compound  case  theory  remark  result
HfS2 (P-3m1) with P on 5.56% of the S sites (1.7×10²¹ cm⁻³)  layered bulk, neutral dopants in a periodic supercell, undoped r2SCAN+rVV10 lattice parameters, without SOC  TASK on r2SCAN+rVV10 geometries  not checked against measurements  E$_{V}$ − E$_{F}$ (undoped host with the same number of holes in jellium) 0.243 eV
SiGe (space group F-43m) doped with 7.3×10²⁰ cm⁻³ V occupying 3.12% of the Ge sublattice  long-range-ordered alloy, regularly spaced neutral dopants, constrained to the pristine r2SCAN cell, no SO coupling  r2SCAN meta-GGA  not checked against measurements  E$_{V}$ − E$_{F}$ (undoped host with the same number of holes in jellium) 0.295 eV
crystalline Si$_{3}$Ge (P-4m2) with 7.5×10²⁰ cm⁻³ of Tl impurities at 2.08% Si-site occupancy  ordered alloy, neutral dopants (periodic supercell), site neighbored by 2 Si and 2 Ge, pristine r2SCAN lattice, site symmetry mm2, spin-orbit coupling excluded  TASK on r2SCAN geometries  not checked against measurements; another form is close in energy, and other methods may prefer it  energy of the VBM above the Fermi level for the undoped host at the same hole concentration, assuming rigid bands 0.318 eV; DOS(E$_{F}$) of the pristine host under equivalent rigid-band hole doping 4e+21 per eV per cm³
copper-doped ZnTe (F-43m) with a dopant concentration of 5.6×10²⁰ atoms/cm³ (3.12% of the zinc replaced)  non-SOC calculation, ordered array of charge-neutral dopants, undoped r2SCAN+rVV10 cell parameters  LAK on r2SCAN geometries  not checked against measurements  energy of the VBM above the Fermi level for the undoped host at the same hole concentration, assuming rigid bands 0.161 eV; DOS(E$_{F}$) of the pristine host under equivalent rigid-band hole doping 5.2e+21 per eV per cm³
cubic BN (F-43m) containing 1.3×10²¹ cm⁻³ substitutional Be on B sites (1.56% site fraction)  without spin-orbit coupling, periodic arrangement of neutral dopant atoms, undoped bulk r2SCAN cell dimensions  HSE06 on r2SCAN geometries  not checked against measurements  distance of E$_{F}$ below the VB edge 0.206 eV; distance of the Fermi level below the bottom of the conduction band 5.900 eV
1.4×10²¹ cm⁻³ Be-doped InAlP$_{2}$ (P-4m2 host, Al-site dopant fraction 12.5%)  long-range-ordered alloy, regularly spaced neutral dopants, constrained to the pristine r2SCAN cell, no SO coupling  LAK on r2SCAN geometries  not checked against measurements  distance of E$_{F}$ below the VB edge 0.276 eV; distance of the Fermi level below the bottom of the conduction band 2.586 eV
magnesium-doped AlAs (F-43m) with a dopant concentration of 6.8×10²⁰ atoms/cm³ (3.12% of the aluminum replaced)  without spin-orbit coupling, periodic arrangement of neutral dopant atoms, undoped bulk r2SCAN cell dimensions  TASK on r2SCAN geometries  not checked against measurements  E$_{V}$ − E$_{F}$ (undoped host with the same number of holes in jellium) 0.145 eV
F-43m BAs with [Ge_As] = 2.3×10²¹ cm⁻³ (6.25% of As sites)  without spin-orbit coupling, periodic arrangement of neutral dopant atoms, undoped bulk r2SCAN cell dimensions  TASK on r2SCAN geometries  not checked against measurements; the Fermi level is uncertain  distance of E$_{F}$ below the VB edge 0.625 eV; distance of the Fermi level below the bottom of the conduction band 2.097 eV